Calculated properties

We ran r2SCAN on a Zn atom (bonded to 4 O; 2.55 Å from the defect) at interstitial H (charge +1; as a hydroxyl; nearest metals Zn at 2.6 Å, Ga at 2.7 Å, In at 2.7 Å, Zn at 2.7 Å and Zn at 2.8 Å) in amorphous phase of InGaZnO4 (270 K/ps quench) (remark: not checked against measurements; a learned potential made the glass; without the cell's charged background, about 0.2 eV higher per unit of positive charge; with the core hole its sign may differ) and found that its Zn 1s BE shift (initial state only) vs. mean Zn BE of the defect-free film is 0.33 eV and its initial-state contribution to the Zn 1s binding energy shift, referenced to the same atom with no defect present is 0.20 eV.